Compound  Symmetry  System  Functional  Remark  Result
C7H5F2NO  P21  -  rVV10  -  calculated smallest direct gap 3.797 eV
CuCa₂O₃  #71  pressure: 10 GPa  PBEsol+U  -  N(E) within ~0.2 eV of EF 0.112 states/eV per atom
Ti₄Zr₂GeAs₂  #38  +3% (001) biaxial strain  DFT-r2SCAN  -  largest Ge–ligand distance in the first coordination shell 3.006 Å; out-of-plane strain normal to (001) -2.388 %
Ru₈V  #139  -  DFT-PBEsol  -  N(E) within ~0.2 eV of EF 1.169 states/eV per atom
SnMoS2Se2  Pm  at 8 GPa  DFT-HSE06  -  N(E) within ~0.2 eV of EF 0.337 states/eV per atom
TaCu3  P63/mmc  -  DFT-HSE06  -  N(E) within ~0.2 eV of EF 0.616 states/eV per atom
Pd₅Re  #65  +1.2% (001) biaxial strain  DFT-r2SCAN  -  N(E) within ~0.2 eV of EF 0.859 states/eV per atom; energy relative to the unstrained structure 3.576 meV per atom; average in-plane stress (σxx + σyy)/2 (tensile > 0) 3.106 GPa
Ta3B2  P4/mbm  -  PET-OMat-S (machine-learned potential)  -  C44 188.1 GPa; VRH Poisson's ratio 0.231; longitudinal wave velocity of the polycrystalline aggregate 5.782 km/s; aggregate shear-wave velocity VS 3.421 km/s; elastic Debye temperature θD 483.2 K
Sn3S2Se  C2/c  -  DFT-PBEsol  -  ΔHf -0.45 eV/atom
Al₃InP₃Sb  #25  +1% [001] uniaxial strain  DFT-r2SCAN  -  energy relative to the unstrained structure 0.556 meV per atom; σ_uniaxial (tensile > 0) 0.759 GPa
NiFeHfSi₂  #119  -  DFT-PBEsol  -  lowest q = 0 optical phonon frequency ν_opt (minus sign if imaginary) 137.7 cm-1
AlNi₇  #225  -  DFT (LDA)  doubtful: it includes the strain energy of another functional's geometry  ΔHf -0.20 eV/atom